gas-phase ligand exchange ScCp2Cl + BH3 → ScHCp2 + BH2Cl by ωB97X-D3(BJ) → length of the newly formed Sc–H bond in the first product 1.82 angstrom, Sc–H Mayer bond order in the first product (new bond) 0.96, partial atomic charge (Hirshfeld) on Sc in product 1 0.40 e
amorphous Ga-Zn-O with Ga:Zn = 1:2, O vacancy holding one H (charge 0; as H on metal; the missing O was bonded to 1 Ga and 2 Zn; nearest metals Zn at 1.4 Å, Zn at 2.0 Å, Ga at 2.6 Å, Ga at 3.2 Å and Zn at 3.5 Å) by LAK on r2SCAN geometries (remark: not checked against measurements; a learned potential made the glass; this form is never the stable one in HSE06) → rms EPR linewidth ΔB_rms (whole pattern, In, Ga and H hyperfine structure) 56.6 mT, standard deviation σ of the entire In, Ga and H hyperfine pattern in ESR after removing the nucleus with the largest contribution 0.7 mT, spin participation number divided by the number of atoms in the cell (N ≈ 160) 0.048
reaction CH3C(O)CC(CH2)O* + O* → CH3C(O)CC(CH)O* + OH* on the Mo(110) surface by harmonic transition-state theory on r2SCAN+rVV10//rev-vdW-DF2 (remark: the same calculation in rev-vdW-DF2 missed its lab check on barriers) → log10 of the forward reaction rate per site in s⁻¹ at unit coverages and 200 °C -2.3, log10 of the forward reaction rate per site in s⁻¹ at unit coverages and 300 °C 0.3, log10 of the forward reaction rate per site in s⁻¹ at unit coverages and 400 °C 2.2, log10 of the backward rate constant in site⁻¹ s⁻¹ at 300 °C and unit coverages 7.2
HfO2:Al,F (P21/c monoclinic) with 12.5% cation-site Al and 6.25% anion-site F, zero stress, one Hf28Al4O60F4 special quasirandom structure (SQS) by r2SCAN+rVV10 (remark: not checked against measurements; a more distorted form of the stress-free polar phase is lower) → energy relative to the polar orthorhombic Pca2_1 phase -57.0 meV per formula unit
wurtzite CoO(0001) with 5.7 bridging OH per nm² (a model of cobalt's native oxide), reaction HfCl4 → HfCl4* (between the inhibitors) at a full inhibitor layer of aniline (bound by aniline + OH* → C6H6N* + H2O; 3.6 per nm²), 1.40 nm² cell, gas at 10 Pa by transition-state theory on optB88-vdW//r2SCAN+rVV10 (remark: not checked against measurements; a lower path may exist; from a constrained structure, not a true saddle; the top may be a constrained point on the way into the layer; this method nearly closes the oxide's gap; with estimated vibrations) → log10(net TOF / s⁻¹) at 150 °C, without competing reactions -8.7, log10(net TOF / s⁻¹) at 250 °C, without competing reactions -4.5, log10(net TOF / s⁻¹) at 350 °C, without competing reactions -1.9
Si-terminated fluorite-structure CoSi2(111) with 8.2 × 10¹⁴ F atoms/cm², randomly deposited and then annealed, 2 samples averaged, outermost atomic plane 0.77 Å from the next (Co) plane at cleavage, simulation cell area 147 Å² by r2SCAN + Boltzmann transport (remark: this method missed its lab check on pure metals) → diffuse scattering fraction 1 - p (0 for specular scattering) 0.629, surface-scattering contribution to the resistivity–thickness product per surface, thick-film limit 11.88 μΩ cm nm
amorphous ZrO2, reaction Zr-O + H2 → Zr-H + H-O of one molecule with one Zr-O bond, at one 2.16 Å bond picked for a low product, with the attacked Zr bonded to 6 O, and the leaving O to 3 Zr at angles of 101° and 102° to the bond by transition-state theory on r2SCAN+rVV10 (remark: not checked against measurements; a learned potential made the glass; other bonds change too; the search is unsure in glasses with a metal; the attacked bond doesn't fully break; no tunnelling or back reaction) → log10(k/s⁻¹) at 400 °C, with the molecule already next to the bond 11.9, log10(k/s⁻¹) at 900 °C, with the molecule already next to the bond 12.2
HF/In2O3(111) (bixbyite phase, coverage 0.6 nm⁻², clean starting surface), surface area of 1.78 nm² per cell by HSE06//r2SCAN+rVV10 → vacuum potential energy step change from the unmodified surface, relative to the deep-slab potential -0.12 eV
Ti2N (P42/mnm, #136), F_i, energetically preferred site, F with 6 Ti and 2 N neighbors by r²SCAN → shortest fluorine-titanium distance 2.06 angstrom, shortest fluorine-nitrogen distance 2.51 angstrom, distance from F to the nearest ideal Ti lattice site 1.78 angstrom
gaseous Hf(MeCp)2⁻, quartet, anion of: bis(methylcyclopentadienyl)hafnium by r2SCAN-D4//ωB97X-D3(BJ) (remark: more diffuse functions might bind the anion more) → electronic energy of the doublet relative to the quartet 0.22 eV
CCCC(CF2)O adsorbed on the Al-terminated θ-CuAl2(001) surface by RPBE//rev-vdW-DF2 (remark: the same calculation in rev-vdW-DF2 missed its lab check) → formation energy with CH4(g), H2O(g), HF(g) and H2(g) as reference species 9.97 eV
MoF6 adsorbed on Ir(111), with a quarter layer of O in fcc hollows (2×2), coverage 0.98 per nm², intact by r2SCAN+rVV10 (remark: partly dissociated, with a bond stretched by over 18%; a bond of the surface opens) → total Bader charge summed over the adsorbate atoms, net of nuclear charge -0.42 e, change in surface work function due to the adsorbate 1.32 eV
wurtzite GaN (P63mc), Cd on Ga's site next to Si on Ga's site, net spin 1 μB at charge +1 and 0 μB at charge 0 by r2SCAN + one-dimensional multiphonon theory with HSE06 coupling (remark: one charge would lose its carrier to a band; depends on the cell's size; such values missed their lab check badly, and real capture can be far faster) → direct multiphonon hole capture cross-section at 300 K, charge state 0 5.2e-19 cm²
4H-SiC, F_i–V_Si, 4H polytype, charge -2, spin 1/2, on the quasi-cubic site of Si, about Cs symmetry, nucleus: C with 3 Si at 1.82 to 1.83 Å, with the most spin by PBEsol on HSE06 geometries → A_iso(¹³C) 61.3 MHz, axial component b of the carbon-13 hyperfine tensor (A∥ = a + 2b) 46.9 MHz, Voronoi spin population of the atom 0.514 electrons
SiMe2Cl2 adsorbed on bare NiSi(010), in the setting Pnma, whose b is the shortest axis, coverage 0.89 × 10¹⁴ cm⁻², molecular state by r2SCAN+rVV10 (remark: the thin slab distorts; the surface is metastable, as it has a lower form; at best metastable, as a reacted form is lower in r2SCAN+rVV10) → total Bader charge summed over the adsorbate atoms, net of nuclear charge 0.00 e, change in surface work function due to the adsorbate -1.19 eV
InGaZnO4 (P2/m), Hf on In's site next to a vacancy of In, Ga and Zn ordered in rows, charge -2, on the In site with 6 O at 2.15 to 2.21 Å and the In site with 6 O at 2.17 to 2.23 Å, atom: Hf with 6 O at 1.97 to 2.25 Å, part of the defect by PBEsol ΔSCF on r2SCAN geometries (remark: such values missed their lab check, which had only other elements; the frozen core may make Hf's shifts 10 to 20% too large) → Hf 4f XPS chemical shift vs. Hf on the Ga site (q = +1) -0.90 eV